c-BN, pair made of a H interstitial defect and a B vacancy (H_i–V_B), charge +1, spin 3/2, about C3v symmetry, nucleus: B with 4 N at 1.53 to 1.57 Å, 1.53 Å from the atom with the most spin, mean of 3 alike by HSE06 (remark: a state with opposed spins is lower; not HSE06's ground state; in a test radical the isotropic part was over 25% off the all-electron value) → a_iso(¹¹B) -7.47 MHz, ¹¹B anisotropic hyperfine constant b (A∥ = a + 2b) 1.08 MHz